tetragonal Cs5Hg19 (I4/m, no. 87) was studied in WC, where its average DOS within approximately ±0.4 eV of the Fermi level equals 0.425 states/eV per atom.
wurtzite magnesium telluride was studied in LAK, where its calculated max. energy gap near EF equals 3.378 eV and its calculated occupied-unoccupied gap equals 3.378 eV. As measured, it has a band gap of 3.49 eV (β, wurtzite, direct).
Zr incorporated on the Ta sublattice in cubic Ta3W5 (Im-3m, no. 229) (site fraction 1/12) was studied in MACE-MPA-0 (machine-learned potential), where its substitution energy E_sub equals 0.9 eV.
Within r2SCAN, tetragonal WMo2Cr (110) (P4mm, no. 99) (6.5 Å thick) is found to have a surface energy γ of 3.2 J/m2.
orthorhombic Ba5Se4Te (100) (Immm, no. 71) (7.0 Å thick) was studied in PBEsol, where its surface energy γ equals 0.7 J/m2.
tetragonal CeCoSb2 (P4/nmm, no. 129) was studied in v2-sregTM (remark: doubtful), where its magnetization M equals 0.1 Bohr magnetons per atom.
Within HSE06, monoclinic In2Ga2STe5 (010) (Cm, no. 8) (6.2 Å thick) is found to have a mean nearest-neighbour distance of 2.544 Å and a shortest interatomic distance of 2.369 Å.
Within HSE06, tetragonal Ba4Li3AgCu4As8 (I-42m, no. 121) is found to have a calculated bandgap energy of 0.0 eV.